Simulation summary

(001)-oriented MnP-type NiSi surface, 8.3 Å film
functional: PET-OMat-S (machine-learned potential)
specific surface energy: 1.81 J/m2

(010)-oriented BaCaNi surface (P2_1/m), 4.2 Å film
functional: r2SCAN
specific surface energy: 0.54 J/m2

(11-20)-oriented MgCd3STe3 surface (P3m1), 6.7 Å film
functional: mBEEF
remark: doubtful: it includes the strain energy of another functional's geometry
specific surface energy: 0.22 J/m2

SrIr2CuGa4 (R-3m), (11-20) surface, 4.2 Å film
functional: r2SCAN
specific surface energy: 1.07 J/m2

(10-10)-oriented Zr6VGa2 surface (P-62m), 13.0 Å film
functional: PBEsol
specific surface energy: 1.81 J/m2

(11-20)-oriented Sc2SeS surface (P6_3/mmc), 3.7 Å film
functional: SevenNet-l3i5 (machine-learned potential)
specific surface energy: 0.75 J/m2

(110)-oriented HfZr2Zn3 surface (P4/mmm), 11.6 Å film
functional: mBEEF
remark: doubtful: it includes the strain energy of another functional's geometry
specific surface energy: 1.82 J/m2

In2Al (C2/c), (001) surface, 13.3 Å film
functional: PBEsol
specific surface energy: 0.61 J/m2

CoCuSn6 (R-3), (10-10) surface, 7.0 Å film
functional: PBEsol
specific surface energy: 0.38 J/m2

(110)-oriented Fe5PtPdNi3 surface (P4mm), 7.3 Å film
functional: PET-OMat-S (machine-learned potential)
specific surface energy: 2.16 J/m2

(101)-oriented Ti2Co2Pd surface (P4/mbm), 9.3 Å film
functional: PBEsol
specific surface energy: 2.38 J/m2

Cd4HgS4Se (Imm2), (010) surface, 4.2 Å film
functional: r2SCAN+SOC
remark: doubtful: it includes the strain energy of another functional's geometry
specific surface energy: 0.33 J/m2

(110)-oriented ZrO2 surface (Pca2_1), 3.6 Å film
functional: LDA
remark: doubtful: it includes the strain energy of another functional's geometry
specific surface energy: 1.33 J/m2
measured: ZrO2 (phase not stated): mean surface energy 0.6 J/m²

DyHg (Pm-3m), (110) surface, 7.8 Å film
functional: PBEsol
specific surface energy: 0.78 J/m2

(001)-oriented Cs2PaF7 surface (C2/c), 10.4 Å film
functional: PET-MAD-S 1.6 (machine-learned potential)
specific surface energy: 0.21 J/m2

(110)-oriented NaBa2RuO6 surface (Fm-3m), 5.8 Å film
functional: r2SCAN+rVV10
remark: doubtful: it includes the strain energy of another functional's geometry
specific surface energy: 0.82 J/m2

(110)-oriented LiTlSe2 surface (I-42d), 6.3 Å film
functional: vdW-DF3-opt1
remark: doubtful: it includes the strain energy of another functional's geometry
specific surface energy: 0.46 J/m2

(110)-oriented MgZrIrIn surface (F-43m), 9.3 Å film
functional: PBEsol
specific surface energy: 1.63 J/m2

(100)-oriented Ti4Nb4Zn surface (I4/mmm), 18.7 Å film
functional: r2SCAN
specific surface energy: 2.17 J/m2

(110)-oriented Y3NbRu4 surface (P4/mmm), 4.6 Å film
functional: PET-OMat-S (machine-learned potential)
specific surface energy: 1.31 J/m2

LiSrZnF6 (P312), (11-20) surface, 7.7 Å film
functional: PET-MAD-S 1.6 (machine-learned potential)
specific surface energy: 0.56 J/m2

CaRh2Ge2 (I4/mmm), (100) surface, 8.2 Å film
functional: HSE06
remark: doubtful: it includes the strain energy of another functional's geometry
specific surface energy: 1.52 J/m2

SrPdSi3 (I4mm), (100) surface, 8.5 Å film
functional: r2SCAN+SOC
remark: doubtful: it includes the strain energy of another functional's geometry
specific surface energy: 0.87 J/m2

(100)-oriented U2Co2Al surface (P4/mbm), 10.5 Å film
functional: LDA
remark: doubtful: it includes the strain energy of another functional's geometry
specific surface energy: 2.50 J/m2

(110)-oriented WFe5Al4 surface (P4/mmm), 8.1 Å film
functional: r2SCAN
specific surface energy: 1.61 J/m2

(10-10)-oriented K2NaBi surface (P6_3/mmc), 4.9 Å film
functional: MS0
remark: doubtful: it includes the strain energy of another functional's geometry
specific surface energy: 0.27 J/m2

(100)-oriented LaNiRuGe2 surface (I-4m2), 10.2 Å film
functional: PBEsol
specific surface energy: 1.56 J/m2

(110)-oriented Ag2TeS surface (Cmc2_1), 4.1 Å film
functional: vdW-DF3-opt1
remark: doubtful: it includes the strain energy of another functional's geometry
specific surface energy: 0.38 J/m2

(100)-oriented Co2NiAl surface (I-4m2), 7.3 Å film
functional: mBEEF
remark: doubtful: it includes the strain energy of another functional's geometry
specific surface energy: 2.16 J/m2

(100)-oriented Al5P2Sb3 surface (I-4m2), 8.3 Å film
functional: LDA
remark: doubtful: it includes the strain energy of another functional's geometry
specific surface energy: 0.74 J/m2

Ti4AuIn3 (P4/mmm), (110) surface, 6.2 Å film
functional: LDA
remark: doubtful: it includes the strain energy of another functional's geometry
specific surface energy: 1.73 J/m2

(10-10)-oriented HfPdAs surface (P-62m), 11.5 Å film
functional: PBEsol
specific surface energy: 1.74 J/m2